First-principles data

cubic calcium difluoride; PET-MAD-S 1.6 (machine-learned potential); lowest zone-centre optic mode frequency (negative when imaginary): 244.7 cm-1
BaMgPCl (space group P4/nmm); MACE-MPA-0 (machine-learned potential); lowest zone-centre optic mode frequency (negative when imaginary): 45.63 cm-1
Li2BaI4 (space group P-42m); GGA-PBEsol; lowest zone-centre optic mode frequency (negative when imaginary): 23.09 cm-1
antifluorite dimagnesium plumbide; vdW-DF2; lowest zone-centre optic mode frequency (negative when imaginary): 137.9 cm-1
Fe2MnPt3Ni2 (space group Pmmm); MACE-MPA-0 (machine-learned potential); lowest zone-centre optic mode frequency (negative when imaginary): 87.90 cm-1
PbCO3 (space group R3m); r²SCAN; lowest zone-centre optic mode frequency (negative when imaginary): 93.97 cm-1
marcasite-type ruthenium diarsenide, under 8 GPa; GGA-PBE; lowest zone-centre optic mode frequency (negative when imaginary): 128.8 cm-1
IrCoNiSi6 (space group Imm2); PET-OMat-S (machine-learned potential); lowest zone-centre optic mode frequency (negative when imaginary): 104.5 cm-1
BaScGeH (space group P3m1), on the lattice of BaAlGeH; GGA-PBEsol; lowest zone-centre optic mode frequency (negative when imaginary): 114.7 cm-1
Tl2CsScF6 (space group I4/m); PET-MAD-S 1.6+D3(BJ) (machine-learned potential); lowest zone-centre optic mode frequency (negative when imaginary): -62.87 cm-1
Sn2GeS3 (space group P-3m1); GGA-PBEsol; lowest zone-centre optic mode frequency (negative when imaginary): -54.31 cm-1
TlNaCl2 (space group R-3m), in the KNaCl2 lattice; GGA-PBE; lowest zone-centre optic mode frequency (negative when imaginary): 59.67 cm-1